{"formula": "Sc5SiSe4", "sg": "I4/m", "xc": "r2SCAN", "scandium 3d density of states at the Fermi energy per eV per scandium atom": 0.84, "silicon 3p density of states at the Fermi energy per eV per silicon atom": 0.078, "selenium 4p density of states at the Fermi energy per eV per selenium atom": 0.060}
{"formula": "MoCo₂Ge₃", "sg": "Pmc2₁, orthorhombic", "xc": "r2SCAN", "molybdenum 4d density of states at the Fermi energy per eV per molybdenum atom": 0.95, "cobalt 3d density of states at the Fermi energy per eV per cobalt atom": 0.48, "germanium 4s density of states at the Fermi energy per eV per germanium atom": 0.013, "germanium 4p density of states at the Fermi energy per eV per germanium atom": 0.12}
{"formula": "YPdGa₅", "sg": "P4/mmm, tetragonal", "xc": "r2SCAN", "yttrium 4d density of states at the Fermi energy per eV per yttrium atom": 0.42, "palladium 4d density of states at the Fermi energy per eV per palladium atom": 0.20, "gallium 4s density of states at the Fermi energy per eV per gallium atom": 0.089, "gallium 4p density of states at the Fermi energy per eV per gallium atom": 0.25}
{"formula": "VCoRhGe", "sg": "I4̄m2, tetragonal", "xc": "r2SCAN", "vanadium 3d density of states at the Fermi energy per eV per vanadium atom": 0.62, "cobalt 3d density of states at the Fermi energy per eV per cobalt atom": 0.33, "rhodium 4d density of states at the Fermi energy per eV per rhodium atom": 0.25, "germanium 4s density of states at the Fermi energy per eV per germanium atom": 0.009, "germanium 4p density of states at the Fermi energy per eV per germanium atom": 0.093}
{"formula": "GaSn", "sg": "Cmcm, orthorhombic", "xc": "r2SCAN", "gallium 4s density of states at the Fermi energy per eV per gallium atom": 0.11, "gallium 4p density of states at the Fermi energy per eV per gallium atom": 0.29, "tin 5s density of states at the Fermi energy per eV per tin atom": 0.080, "tin 5p density of states at the Fermi energy per eV per tin atom": 0.39}
{"formula": "Th3P4-type La₃S₄", "xc": "r2SCAN", "lanthanum 5d density of states at the Fermi energy per eV per lanthanum atom": 1.43, "lanthanum 4f density of states at the Fermi energy per eV per lanthanum atom": 0.47, "sulfur 3p density of states at the Fermi energy per eV per sulfur atom": 0.11}
{"formula": "Ca₂ZrIr₃", "sg": "P6₃/mmc, hexagonal", "xc": "r2SCAN", "calcium 3d density of states at the Fermi energy per eV per calcium atom": 0.34, "zirconium 4d density of states at the Fermi energy per eV per zirconium atom": 0.94, "iridium 5d density of states at the Fermi energy per eV per iridium atom": 0.74}
{"formula": "Y3MgRhIr2Zn2", "sg": "Amm2", "xc": "r2SCAN", "yttrium 4d density of states at the Fermi energy per eV per yttrium atom": 0.60, "rhodium 4d density of states at the Fermi energy per eV per rhodium atom": 0.26, "iridium 5d density of states at the Fermi energy per eV per iridium atom": 0.33, "zinc 3d density of states at the Fermi energy per eV per zinc atom": 0.009}
{"formula": "Mn₂FePd₅", "sg": "I4/mmm, tetragonal", "xc": "r2SCAN", "manganese 3d density of states at the Fermi energy per eV per manganese atom": 0.18, "iron 3d density of states at the Fermi energy per eV per iron atom": 1.97, "palladium 4d density of states at the Fermi energy per eV per palladium atom": 0.25}
{"formula": "Sm₄Mg₃Co₂", "sg": "P2/m, monoclinic", "xc": "r2SCAN", "samarium 5d density of states at the Fermi energy per eV per samarium atom": 1.00, "cobalt 3d density of states at the Fermi energy per eV per cobalt atom": 0.46}
{"formula": "MgPd6Pt", "sg": "P4/mmm", "xc": "r2SCAN", "palladium 4d density of states at the Fermi energy per eV per palladium atom": 1.31, "platinum 5d density of states at the Fermi energy per eV per platinum atom": 1.73}
{"formula": "YRhSn", "sg": "Pnma, orthorhombic", "xc": "r2SCAN", "yttrium 4d density of states at the Fermi energy per eV per yttrium atom": 0.50, "rhodium 4d density of states at the Fermi energy per eV per rhodium atom": 0.41, "tin 5s density of states at the Fermi energy per eV per tin atom": 0.033, "tin 5p density of states at the Fermi energy per eV per tin atom": 0.46}
{"formula": "Y₂Pt₉Cu", "sg": "P4/mmm, tetragonal", "xc": "r2SCAN", "yttrium 4d density of states at the Fermi energy per eV per yttrium atom": 0.36, "platinum 5d density of states at the Fermi energy per eV per platinum atom": 0.88, "copper 3d density of states at the Fermi energy per eV per copper atom": 0.47}
{"formula": "ReIr3", "sg": "P63/mmc", "xc": "r2SCAN", "rhenium 5d density of states at the Fermi energy per eV per rhenium atom": 1.24, "iridium 5d density of states at the Fermi energy per eV per iridium atom": 0.67}
{"formula": "Ta₂Nb₆V", "sg": "P1̄, triclinic", "xc": "r2SCAN", "tantalum 5d density of states at the Fermi energy per eV per tantalum atom": 1.11, "niobium 4d density of states at the Fermi energy per eV per niobium atom": 1.04, "vanadium 3d density of states at the Fermi energy per eV per vanadium atom": 1.20}
{"formula": "D022 NbPd3", "sg": "I4/mmm", "xc": "r2SCAN", "niobium 4d density of states at the Fermi energy per eV per niobium atom": 1.06, "palladium 4d density of states at the Fermi energy per eV per palladium atom": 0.16}